Calculated properties

crystal	symmetry	method	result
intermetallic Ba3Pd2In3	Cmcm	r2SCAN	density of states at the Fermi level 0.68 per eV per atom
Li2SrRu2O7 (lithium strontium ruthenium oxide)	I4/mmm	r2SCAN	total magnetic moment per atom 0.0 μ_B/atom